Computed values

| Crystal | Symmetry | Case | expt. | Method | Remark | Result |
|---|---|---|---|---|---|---|
| In₃GaTe₂Se₂ | P3m1 | lead-on-indium substitution (next to 1 In and 3 Se), 1 in 12 | - | PBE+D3(BJ) | doubtful: the moment doesn't fit the electron count, so bands are partly filled on this k-mesh | net spin moment of the cell 0.555 μB; largest spin moment on one atom 0.049 μB |
| CsTlClI | P4mm | (110) facet, 3.4 Å film | - | r2SCAN+D3(BJ) | - | ionization potential 5.11 eV |
| wurtzite InN | - | (11-20) facet, 5.3 Å film | InN (P63mc): electron affinity 5.7 eV | PBE+D4 | - | electron affinity 4.78 eV |
| LaI₃ | R-3 | freestanding sheet, 2 layers | - | PBE+D3(BJ) | - | cleavage energy 0.20 J/m2 |
| CdI2-type SnSe₂ | - | freestanding sheet, 4 layers | - | DFT-LDA | - | hole mass (harmonic mean over directions) 0.936 m_e |
| TiSi2-type TiGe₂ | - | (001) facet, 11.0 Å film | - | DFT (PBE) | - | density of states within about 0.2 eV of the Fermi level 0.761 states/eV per atom |
| Hf3ZrN2 | Amm2 | - | - | DFT (PBE) | - | density of states within about 0.4 eV of the Fermi level 0.441 states/eV per atom |
| alpha-Sn | Fd-3m | (001) facet, 10.0 Å film, hydrogen-capped | - | PET-OMAD-S (machine-learned potential) | - | surface energy relative to the bulk and H2 molecules 0.644 J/m² |
| Sn₂Pt₂S₇Se | Cm | freestanding sheet, 1 layer | - | HSE06@PBE | - | theoretical band gap 2.41 eV |
| GeSn4 | C2/m | As substituting for Sn (site 3 of 4), 1 in 24 | - | rev-vdW-DF2 | - | density of states within about 0.4 eV of the Fermi level 0.150 states/eV per atom |
| TiO₂(B) | C2/m | (110) facet, 7.1 Å film | TiO2 (phase not stated): electron affinity 4.8 eV (single crystal, (110) face, derived from measured work function minus bulk Fermi level depth, UPS and conductivity) | DFT (PBE) | - | electron affinity 4.38 eV |
| CaMgC2N4 | C2/m | - | - | HSE06@PBE | - | theoretical smallest direct gap 5.577 eV |
| WC | P6₃/mmc | (10-10) facet, 5.1 Å film | WC (P-6m2): mean surface energy 2.8 J/m² | DFT (PBEsol) | doubtful: it includes the strain energy of another functional's geometry | surface energy 3.04 J/m2 |
| rutile HfO2 | P42/mnm | neutral O interstitial, 24-atom cell | - | DFT (PBEsol) | - | largest shift of a host atom 0.863 Å |
| HfPtSe₄ | P2/m | - | - | optB88-vdW | - | theoretical band gap 0.22 eV |
| Ti₅AlI₂ | I4/mmm | freestanding sheet, 1 layer | - | PBE+D3(BJ) | - | theoretical band gap 0.00 eV |